DFT results

| Formula | Space group | Case | Functional | Remark | Maximum zone-center phonon frequency (no LO-TO splitting) [1/cm] |
|---|---|---|---|---|---|
| TiAg3 | #194 | ε_biax = +1% in the (0001) plane | DFT (r2SCAN) | doubtful; without LO-TO splitting | 204 |